With r2SCAN+rVV10, we obtain for the reaction Te-O + NH3 → Te-NH2 + H-O of one molecule with one Te-O bond in glassy TeO2 (at one 1.84 Å bond picked for a low transition state, with the attacked Te bonded to 4 O, and the leaving O to 1 Te, with the molecule beside it, before it reacts) (remark: a learned potential made the glass) a Bader charge of the attacked Te of 2.27 e, a Bader charge of the leaving O of -1.17 e, a Bader charge of the molecule's N of -1.26 e and a Bader charge of the transferred H of 0.47 e.